DFT results

| crystal | space group | system | theory | remark | defect formation enthalpy ΔH$_f$ [eV] |
|---|---|---|---|---|---|
| tetragonal RuCuAl$_4$ | P4/mmm, tetragonal | $\mathrm{Cu_{Ru}}$ (q = 0) center, 24-atom cell, from the pure elements | PET-MAD-S 1.6 (machine-learned potential) | - | 1.69 |
| cubic VCoSi | F$\bar{4}$3m, cubic | $\mathrm{Va_{Co}}$ (q = 0) center, 24-atom cell, from the pure elements | PBE | - | 3.07 |
| monoclinic ordered HfSe$_{1.5}$Te$_{0.5}$ | P2$_1$/m, monoclinic | $\mathrm{V_{Se}}$ (q = 0) center (site 1 of 3), 24-atom cell, from the pure elements | PBE+D3(BJ) | - | 3.93 |
| hexagonal vanadium(III) nitride | P6$_3$/mmc, hexagonal | $\mathrm{Va_{V}}$ (q = 0) center (site 2 of 2), 32-atom cell, N-rich | PBE | - | 1.21 |
| triclinic Al$_2$Ga$_4$P$_3$As$_3$ | P1, triclinic | $\mathrm{Ga_{Al}}$ (q = 0) center (next to 1 As and 3 P), 36-atom cell, from the pure elements | r2SCAN | - | 0.42 |
| trigonal Sr$_3$ZrTi$_2$O$_9$ | P$\bar{3}$m1, trigonal | $\mathrm{Zr_{Ti}}$ (q = 0) center, 30-atom cell, from the pure elements | PBE | doubtful: it includes the strain energy of another functional's geometry | 0.60 |
| monoclinic GaAl$_2$BAs$_4$ | Pm, monoclinic | $\mathrm{V_{As}}$ (q = 0) center (site 2 of 4), 32-atom cell, from the pure elements | PBE+D3 | doubtful: it includes the strain energy of another functional's geometry | 3.27 |
| zincblende aluminium nitride | - | $\mathrm{V_{N}}$ (q = 0) center, 32-atom cell, N-rich | PBEsol | - | 5.88 |